First-principles data

Formula; Space group; Case; Method; Remark; Result; measured
monoclinic CoPd₄Pt₃; C2/m, No. 12; -; r2SCAN meta-GGA; -; "Co 3d contribution to N(EF) in states per eV per Co atom 0.67; Pd 4d contribution to N(EF) in states per eV per Pd atom 0.96; Pt 5d contribution to N(EF) in states per eV per Pt atom 0.94"; -
orthorhombic Sr₂LaIr; Amm2, No. 38; -; r2SCAN+rVV10; -; "principal EFG component Vzz at the Ir site -12.9 ×10²¹ V/m²; (Vxx − Vyy)/Vzz at the Ir site 0.33"; -
LaAuSe2; Pbcm; -; r2SCAN+rVV10; -; "principal EFG component Vzz at the Au site 40.0 ×10²¹ V/m²; (Vxx − Vyy)/Vzz at the Au site 0.46"; -
ZrNb(PO4)3; R3c; at 300 K; r2SCAN meta-GGA; -; "intragrain lattice thermal conductivity along a for a grain size of 100 nm 1.6 W/mK; b-axis κph within one 100 nm crystallite 1.6 W/mK; grain-interior phonon thermal conductivity parallel to c at 100 nm grain size 1.4 W/mK"; -
NaLa2OsO6; P21/c; 189Os Mössbauer spectrum; r2SCAN meta-GGA; -; "signed quadrupole coupling constant (QCC) of Os 1.79 mm/s; principal EFG component Vzz at the Os site 2.52 ×10²¹ V/m²"; -
alpha-dysprosium; -; -; r2SCAN+rVV10; 4f moments left out; magnetization M 0.59 μB per atom; saturation moment per atom 10.33 μB
tetragonal TaCo₄Al₃; I4/mmm, No. 139; -; r2SCAN + SOC; -; "mL(Ta) with spins along the c direction 0.016 Bohr magnetons; mL(Co) with spins along the c direction 0.020 Bohr magnetons; orbital magnetic moment of tantalum with spins along the a axis 0.012 Bohr magnetons"; -
orthorhombic YPtGe₂; Immm, No. 71; -; r2SCAN + SOC; The undoped crystal's own electrons and holes change the coefficient by 10 μV/K or more up to 10²¹ per cm³ at 300 K, up to 10²¹ at 600 K and up to 10²¹ at 900 K, and the second set's often at heavier doping and lower temperature too. Those values hang on the overlap, and on giving electrons and holes the same relaxation time. HSE06 gives these bands no gap; "a-axis Seebeck coefficient αa (undoped, T = 300 K) 7 μV/K; intrinsic b-axis thermopower at 300 K 7 μV/K; intrinsic b-axis thermopower at 600 K 7 μV/K; intrinsic b-axis thermopower at 900 K 6 μV/K"; -
La2Zn2I; R-3m; -; r2SCAN+rVV10; -; "intraband plasma frequency 1.06 eV; root mean square (RMS) electron velocity on the Fermi surface 2.12 ×10⁵ m/s; bulk resistivity × electron mean free path 98.1 ×10⁻¹⁶ Ω m²; lowest Drude plasma frequency 0.71 eV; maximum plasma frequency 1.20 eV; ρλ along the most favorable axis 79.7 ×10⁻¹⁶ Ω m²"; -
trigonal Zr₂CuAuGa₂; P3m1, No. 156; -; r2SCAN meta-GGA; -; "principal EFG component Vzz at the Au site 3.78 ×10²¹ V/m²; (Vxx − Vyy)/Vzz at the Au site 0.00"; -
TaVIrPt; Pmmm; -; r2SCAN meta-GGA; -; "principal EFG component Vzz at the Pt site -5.44 ×10²¹ V/m²; (Vxx − Vyy)/Vzz at the Pt site 0.77"; -
monoclinic CuAuF₅; C2/c, No. 15; 197Au nuclear gamma resonance (NGR) spectrum; r2SCAN+rVV10; -; "Au quadrupole splitting -2.76 mm/s; principal EFG component Vzz at the Au site -25.6 ×10²¹ V/m²; (Vxx − Vyy)/Vzz at the Au site 0.30"; -